Simulation summary

Ru(0001) (clean surface), reaction Ru(cymene)(chd) → C16H21Ru* + H* (by C-H scission; Ru(cymene)(chd) = (1,3-cyclohexadiene)(p-cymene)ruthenium) at a full inhibitor layer of bis(dimethylamino)dimethylsilane (bound by SiMe2(NMe2)2 → SiC6H17N2* + ½ H2; 1.9 per nm²), less one molecule per cell,, 1.57 nm² surface unit cell, gas-phase pressure of 10 Pa / transition-state theory on rev-vdW-DF2//r2SCAN+rVV10 (remark: not checked against measurements; a spectator ligand has slipped on or left its metal; assumes that the H is carried off; from a constrained structure, not a true saddle; the top may be a constrained point on the way into the layer; with estimated vibrations) / log₁₀ of the net reaction rate per surface site (s⁻¹) at 150 °C, side reactions ignored: 0.4 / log₁₀ of the net reaction rate per surface site (s⁻¹) at 250 °C, side reactions ignored: -0.2 / log₁₀ of the net reaction rate per surface site (s⁻¹) at 350 °C, side reactions ignored: -0.6
clean TiN(100), reaction [C11H19O2]* + Mo(CO)6 → [C11H19O2]Mo(CO)5* + CO at a full inhibitor layer of 2,2,6,6-tetramethyl-3,5-heptanedione (enol) (bound by Hthd → C11H19O2* + ½ H2; 1.7 per nm²), less one molecule per cell,, 1.78 nm² surface unit cell, gas-phase pressure of 10 Pa / transition-state theory on r2SCAN+rVV10 (remark: not checked against measurements; a lower path may exist; from a constrained structure, not a true saddle; its electronic state is in doubt; the final products' energy is unknown; with estimated vibrations) / log₁₀ of the net reaction rate per surface site (s⁻¹) at 150 °C, side reactions ignored: -34.0 / log₁₀ of the net reaction rate per surface site (s⁻¹) at 250 °C, side reactions ignored: -25.0 / log₁₀ of the net reaction rate per surface site (s⁻¹) at 350 °C, side reactions ignored: -20.2
dried a-SiO₂ with strained, exposed Si sites and 1.4 free OH/nm², reaction Ru(EtCp)2 → RuC14H17* + H* (Ru(EtCp)2 = bis(ethylcyclopentadienyl)ruthenium) at a full inhibitor layer of (dimethylamino)trimethylsilane (bound by SiMe3(NMe2) → SiC3H9* + C2H6N*; 0.7 per nm²), 1.45 nm² surface unit cell, gas-phase pressure of 10 Pa / transition-state theory on optB88-vdW//r2SCAN+rVV10 (remark: not checked against measurements; an unconfirmed saddle; one patch of a glass that a learned potential made; the product can fall back, so it assumes a further step that takes 1 s; the slab has a lower form; with estimated vibrations) / log₁₀ of the net reaction rate per surface site (s⁻¹) at 150 °C, side reactions ignored: -14.7 / log₁₀ of the net reaction rate per surface site (s⁻¹) at 250 °C, side reactions ignored: -14.1 / log₁₀ of the net reaction rate per surface site (s⁻¹) at 350 °C, side reactions ignored: -14.4
amorphous Si₃N₄, surface groups: 4.3 NH₂/nm² + 4.3 NH/nm², reaction N-H* + HfCp(NMe2)3 → N-Hf(C5H5)(NMe2)2* + HNMe2 (HfCp(NMe2)3 = (cyclopentadienyl)tris(dimethylamido)hafnium), 1.16 nm² surface unit cell, gas-phase pressure of 10 Pa / transition-state theory on optB88-vdW//r2SCAN+rVV10 (remark: r2SCAN+rVV10 missed its lab check on sticking probabilities; a lower, reacted state exists; its edge-sharing tetrahedra may be unusually reactive; one patch of a glass that a learned potential made; the slab has a lower form) / log₁₀ of the net reaction rate per surface site (s⁻¹) at 150 °C, side reactions ignored: 3.0 / log₁₀ of the net reaction rate per surface site (s⁻¹) at 250 °C, side reactions ignored: 1.6 / log₁₀ of the net reaction rate per surface site (s⁻¹) at 350 °C, side reactions ignored: 0.7 / log₁₀ of the net reaction rate per surface site (s⁻¹) at 450 °C, side reactions ignored: 0.1
Cu(111) (clean surface), tricarbonyl(trimethylenemethane)ruthenium adsorbed on a full inhibitor layer of 1,3-diisopropylimidazol-2-ylidene (bound by IiPr → IiPr*; 1.3 per nm²), 1.48 nm² surface unit cell, gas-phase pressure of 10 Pa / transition-state theory on rev-vdW-DF2//r2SCAN+rVV10 (remark: not checked against measurements; with estimated vibrations) / log10(equilibrium coverage) of the molecularly adsorbed species at 250 °C, as a fraction of sites and with reactions neglected: -10.6
amorphous HfO₂ film surface with an areal OH density of 6.7/nm², reaction O-[C5H10F3Si]* + Hf(NMe2)4 → O-Hf(NMe2)3* + [C5H10F3Si]NMe2 (Hf(NMe2)4 = tetrakis(dimethylamido)hafnium) at a full inhibitor layer of (dimethylamino)dimethyl(3,3,3-trifluoropropyl)silane (bound by SiMe2(C2H4CF3)(NMe2) + H* → SiC5H10F3* + C2H7N; 1.7 per nm²), less one molecule per cell,, 1.19 nm² surface unit cell, gas-phase pressure of 10 Pa / transition-state theory on ωB97M-V//r2SCAN+rVV10 (remark: not checked against measurements; an unconfirmed saddle; one patch of a glass that a learned potential made; with estimated vibrations) / log10 of the rate constant from the adsorbed state in s⁻¹ at 250 °C: -6.6
Si(100)-(2×1), with one OH and one H on each dimer, and every OH on the same side of the row, reaction Si-H* + MoCl5 → Si-Cl* + MoHCl4 at a full inhibitor layer of (dimethylamino)trimethylsilane (bound by SiMe3(NMe2) + H* → SiC3H9* + C2H7N; 3.4 per nm²), 1.18 nm² cell / rev-vdW-DF2//r2SCAN+rVV10 (remark: not checked against measurements; from a constrained structure, not a true saddle) / transition-state energy relative to the separated reactants: 3.30 eV / transition-state energy relative to the adsorbed state: 3.91 eV / shift of the transition-state energy by the inhibitor, inhibited less uninhibited surface, each at its best site: 3.56 eV
bare W(110), reaction WOCl4 → WOCl3* + Cl* at a full inhibitor layer of butanethiol (bound by BuSH → C4H9S* + ½ H2; 6.1 per nm²), less one molecule per cell,, 1.48 nm² cell / rev-vdW-DF2//r2SCAN+rVV10 (remark: not checked against measurements; the inhibitors move aside, over an unknown barrier; the reference layer relaxed to a lower form) / ΔE_r for forming the adsorbed products from the non-interacting reactants: -1.80 eV
Mo(110) (clean surface), reaction [C4H9S]* + Si(OH)(OtBu)3 → OH* + [C4H9S]Si(OtBu)3 (Si(OH)(OtBu)3 = tris(tert-butoxy)(hydroxy)silane) at a full inhibitor layer of butanethiol (bound by BuSH → C4H9S* + ½ H2; 5.9 per nm²), less one molecule per cell,, 1.54 nm² surface unit cell, gas-phase pressure of 10 Pa / transition-state theory on r2SCAN+rVV10 (remark: not checked against measurements; a surface atom is drawn up, over an unknown barrier; from a constrained structure, not a true saddle; with estimated vibrations) / log10 of the forward prefactor in s⁻¹ at 250 °C, with the adsorbed state as the initial state: 12.2 / log10 of the rate constant from the adsorbed state in s⁻¹ at 250 °C: -62.3
amorphous Al2O3 with 7.2 OH per nm², carrying the product of O-H* + MoCp2H2 → O-MoH2(C5H5)* + CpH, H2 adsorbed, surface cell area 1.11 nm² / rev-vdW-DF2//r2SCAN+rVV10 (remark: not checked against measurements; one patch of a glass that a learned potential made; the slab has a lower form) / molecular adsorption energy (negative if bound): -0.10 eV
clean Mo(110) compared with amorphous SiO₂ with an OH density of 4.1 nm⁻², initial uptake of (1,3-cyclohexadiene)(p-cymene)ruthenium with no inhibitor, partial pressure of the precursor: 10 Pa / transition-state theory on optB88-vdW//r2SCAN+rVV10 (no better than guessing on published processes) (remark: r2SCAN+rVV10 missed its lab check on sticking probabilities; first steps on ideal surfaces, not a film's selectivity; one patch of a glass that a learned potential made; the limits are for a further step that takes 1 s or no time; the slab has a lower form; this approach missed its lab check on selectivity; uptake on Mo(110) may be too high; uptake on SiO2 may be too low) / lower estimate of log10 of the relative uptake rate, Mo(110) vs. SiO₂, at T = 150 °C: 0.0 / lower estimate of log10 of the relative uptake rate, Mo(110) vs. SiO₂, at T = 250 °C: 0.0 / lower estimate of log10 of the relative uptake rate, Mo(110) vs. SiO₂, at T = 350 °C: 0.4 / upper estimate of log10 of the uptake rate on Mo(110) relative to SiO₂ at 150 °C: 4.1 / upper estimate of log10 of the uptake rate on Mo(110) relative to SiO₂ at 250 °C: 7.2 / upper estimate of log10 of the uptake rate on Mo(110) relative to SiO₂ at 350 °C: 8.7